CoAsO4 (space group #12) | HSE06 hybrid DFT | computed monolayer band gap 4.43 eV
BiF3 (space group Pnma), (010) surface, ending in F over BiF | r2SCAN meta-GGA | surface formation energy 0.5 J m⁻²
Sr2O(CN2) (space group #166), Sr vacancy | r2SCAN with HSE06 band edges | number of singly occupied orbitals in the -1 charge state 1 | number of singly occupied orbitals in the -2 charge state 0.00
CuAl(Te0.25Se0.75)2 (space group #122), random-alloy phase | r2SCAN+rVV10 | mixing energy 16.1 meV atom⁻¹ | alloy interaction parameter 0.172 eV per shared site | volumetric mass density 4.99 g/cm3 | unit-cell volume increase over the Vegard value 0.0 %
zinc-blende aluminium arsenide, B(i) migration, q = +1 | r2SCAN meta-GGA | migration energy barrier for 3D percolation 0.33 eV
Ti6O (space group #162), (2-1-11) face, terminated by 3 Ti, with O beneath | r2SCAN meta-GGA | E_vac − EF 3.9 eV
BiSeBr (space group P63mc) | r2SCAN+rVV10 | formation energy from the elements -0.6 eV atom⁻¹
La(CN2)Cl (space group #11), N vacancy, site 2e at 0.57 0.25 0.84, in equilibrium with the phases into which the crystal would decompose | r2SCAN with HSE06 band edges | formation energy (EF = Eg/2) 1.23 eV
CuAl(Te0.25S0.75)2 (space group #122), random-alloy phase | r2SCAN+rVV10 | mixing energy 45.4 meV atom⁻¹ | alloy interaction parameter 0.484 eV per shared site | volumetric mass density 4.17 g/cm3 | unit-cell volume increase over the Vegard value -0.2 %
TmNi4Au (space group #216), (1 1 1) face, terminated by 3 Ni, with Tm beneath | r2SCAN meta-GGA | E_vac − EF 4.8 eV
La2CF2 (space group #164), (01-12) face, LaF-terminated, with C beneath | r2SCAN meta-GGA | surface formation energy 0.6 J m⁻²
Sr2Cu (space group C2/m) | r2SCAN+rVV10 | saturation magnetic polarisation Js 0.015 T | spin polarization at EF 1 %
CuAl3P2Se2 (space group #115), C dopant on a P site, in the growth that favours it most | r2SCAN with HSE06 band edges | formation energy (EF = Eg/2) 1.20 eV
Ho2Si4CN6 (space group #14), C-on-N antisite, site 4e at 0.46 0.71 0.99 | r2SCAN with HSE06 band edges (remark: 4f levels left out) | ε(+/0) − Ev 0.49 eV | Ec − ε(+/0) 3.93 eV | ε(0/-) − Ev 1.62 eV | Ec − ε(0/-) 2.80 eV
TlVO(SO4)2 (space group #19), Tl self-interstitial, in the growth that favours it most | r2SCAN with HSE06 band edges (remark: further charges may be stable) | formation energy (EF = Eg/2) -0.03 eV
C16H8Cl2N6NiO4 (space group #2) | r2SCAN+rVV10 | computed monolayer band gap 0.80 eV